DFT results

Formula & Case & Method & Result \\
\hline
single Ca atom on suspended single-layer GaSe with one V_Se in the top face & at the transition state for crossing the sheet & r²SCAN+rVV10 & atom height above the monolayer mid-plane -0.17 angstrom; net Bader charge of Ca 1.38 e; Hirshfeld magnetic moment of Ca 0.00 μ_B; total spin magnetic moment 0 μ_B; shortest Ca–Ga interatomic distance 2.82 angstrom; shortest Ca–Se interatomic distance 2.86 angstrom \\
single In atom on S-deficient freestanding monolayer 1T-SnS$_{2}$, one S atom removed from the top surface & at the transition state for crossing the sheet & r²SCAN+rVV10 & atom height above the monolayer mid-plane 0.07 angstrom; net Bader charge of In 0.68 e; Hirshfeld magnetic moment of In 0.01 μ_B; total spin magnetic moment 1 μ_B; shortest In–S interatomic distance 2.47 angstrom; shortest In–Sn interatomic distance 2.67 angstrom \\